Calculated properties

Calculations on Co₂Ni₅ [C2/c, no. 15] with r2SCAN meta-GGA yield a rigidity modulus of 90 GPa and a Young's modulus of 238 GPa.
Calculations on La3PdIn [Pm-3m] with r2SCAN meta-GGA yield a rigidity modulus of 11 GPa and a Young's modulus of 31 GPa.
Calculations on Mn₂FeAl₃ [P4/mmm, no. 123] with DFT (PBEsol) yield a rigidity modulus of 105 GPa and a Young's modulus of 258 GPa.
Calculations on Nb₂Se₃ [P2₁/m, no. 11] with DFT (PBEsol) yield a rigidity modulus of 52 GPa and a Young's modulus of 130 GPa.
With r2SCAN meta-GGA, we obtain for ordered Na₀.₈Li₀.₂H [Immm, no. 71] a rigidity modulus of 23 GPa and a Young's modulus of 53 GPa.
Calculations on Na₄ZnO₃ [Cc, no. 9] with r2SCAN+U yield a rigidity modulus of 20.8 GPa and a Young's modulus of 55.1 GPa.
Calculations on La₃Ni₂In₃ [P6̄2m, no. 189] with r2SCAN meta-GGA yield a rigidity modulus of 19 GPa and a Young's modulus of 53 GPa.
Calculations on K₂LiInAs₂ [Cmce, no. 64] with r2SCAN+rVV10 yield a rigidity modulus of 18 GPa and a Young's modulus of 45 GPa.
Calculations on Hg₃In₂Te₆ [C2, no. 5] with r2SCAN+rVV10 yield a rigidity modulus of 14 GPa and a Young's modulus of 36 GPa.
With r2SCAN meta-GGA, we obtain for VFeCoSi [F-43m] a rigidity modulus of 113 GPa and a Young's modulus of 293 GPa.
With r2SCAN+rVV10, we obtain for Cs₂SnI₆ double perovskite a rigidity modulus of 7 GPa and a Young's modulus of 19 GPa.
With r2SCAN meta-GGA, we obtain for KScO2 [R-3m] a rigidity modulus of 69 GPa and a Young's modulus of 172 GPa.
Calculations on ordered MgTe₀.₂₅S₀.₇₅ [Pm3̄m, no. 221] with r2SCAN meta-GGA yield a rigidity modulus of 48 GPa and a Young's modulus of 116 GPa.
With r2SCAN+U, we obtain for BaCuB₂O₅ [C2, no. 5] a rigidity modulus of 26 GPa and a Young's modulus of 70 GPa.
Calculations on Ba₂NiZn [R3m, no. 160] with r2SCAN meta-GGA yield a rigidity modulus of 6 GPa and a Young's modulus of 17 GPa.
With r2SCAN+U, we obtain for Ca₄Fe₉O₁₇ [P1, no. 1] a rigidity modulus of 58 GPa and a Young's modulus of 153 GPa.
With r2SCAN meta-GGA, we obtain for La₃Nb₈O₂₄ [C2/m, no. 12] a rigidity modulus of 78 GPa and a Young's modulus of 206 GPa.
Calculations on Ni2GaGe [P21/m] with r2SCAN+rVV10 yield a rigidity modulus of 60 GPa and a Young's modulus of 159 GPa.
With r2SCAN meta-GGA, we obtain for zinc-blende BePo [F4̄3m, no. 216] a rigidity modulus of 35 GPa and a Young's modulus of 85 GPa.
With r2SCAN meta-GGA, we obtain for Ta₃GaSi [Cmmm, no. 65] a rigidity modulus of 127 GPa and a Young's modulus of 318 GPa.
With r2SCAN meta-GGA, we obtain for Ca₅Y₃Mn₃Ti₅O₂₄ [P1, no. 1] a rigidity modulus of 80 GPa and a Young's modulus of 208 GPa.
Calculations on ordered MgSe₀.₇₅S₀.₂₅ [R3m, no. 160] with r2SCAN meta-GGA yield a rigidity modulus of 18 GPa and a Young's modulus of 50 GPa.
With DFT (PBEsol), we obtain for Ta₂MnFe₃ [P6₃/mmc, no. 194] a rigidity modulus of 116.9 GPa and a Young's modulus of 303 GPa.
Calculations on V₃Co₃Ga₂ [Pn3̄m, no. 224] with DFT (PBEsol) yield a rigidity modulus of 89 GPa and a Young's modulus of 235 GPa.
With DFT (PBEsol), we obtain for ordered Hf₀.₇₅Ti₀.₂₅N [R3̄m, no. 166] a rigidity modulus of 176 GPa and a Young's modulus of 437 GPa.
Calculations on Mg₈PdPt₂ [Immm, no. 71] with r2SCAN meta-GGA yield a rigidity modulus of 32 GPa and a Young's modulus of 84 GPa.
Calculations on Ti2InC [P63/mmc] with r2SCAN meta-GGA yield a rigidity modulus of 106 GPa and a Young's modulus of 254 GPa.
Calculations on MnGaB [Cmmm] with r2SCAN meta-GGA yield a rigidity modulus of 92 GPa and a Young's modulus of 222 GPa.
Calculations on MnCo5Ga4 [R-3m] with r2SCAN meta-GGA yield a rigidity modulus of 75 GPa and a Young's modulus of 198 GPa.
Calculations on α-CoV₂O₆ [C2/m, no. 12] with r2SCAN+U yield a rigidity modulus of 39 GPa and a Young's modulus of 96 GPa.
Calculations on Na₂CuP [Cmcm, no. 63] with r2SCAN+rVV10 yield a rigidity modulus of 24 GPa and a Young's modulus of 60 GPa.
Calculations on SrAl₂S₄ [Cccm, no. 66] with r2SCAN meta-GGA yield a rigidity modulus of 25 GPa and a Young's modulus of 63 GPa.